Computed values

[PBEsol on r²SCAN+rVV10 geometries] a free-standing (101) film of 6 cation layers cut from tetragonal (P42/nmc) HfO2, indexed on a 3.6 × 3.6 × 5.2 Å cell, 1×2 cell, bare, doped with 2 Al for Hf and 1 O vacancy per 89 Å² cell, dopants in the outermost cation layer (remark: not checked against measurements): solution energy relative to corundum and monoclinic HfO2 = 0.356 eV per Al, vacuum-level step change ΔΔE_vac (doped minus undoped, dopant side minus opposite side) = -0.12 eV